{"formula": "monoclinic ordered Hf₀.₅Zr₀.₅O₂", "sg": "Pc, monoclinic", "case": "zirconium vacancy defect, polar orthorhombic phase, Hf and Zr in alternate (001) planes, charge -3, spin 1/2, about C1 symmetry, nucleus: Zr with 7 O at 2.03 to 2.28 Å, 3.2 Å from the atom with the most spin", "xc": "DD-PBE0 on HSE06 geometries", "remark": "this charge is never the stable one; the isotropic part lacks core polarization", "anisotropic component (A∥ − A_iso)/2 of the ⁹¹Zr hyperfine tensor [MHz]": -0.15}
{"formula": "baddeleyite (ZrO₂)", "case": "carbon interstitial defect, charge -1, spin 1/2, about C1 symmetry, nucleus: Zr with 7 O at 2.05 to 2.34 Å and 1 C at 2.47 Å, 2.47 Å from the atom with the most spin", "xc": "PBEsol on HSE06 geometries", "remark": "this charge is never the stable one; the isotropic part lacks core polarization", "anisotropic component (A∥ − A_iso)/2 of the ⁹¹Zr hyperfine tensor [MHz]": -4.65}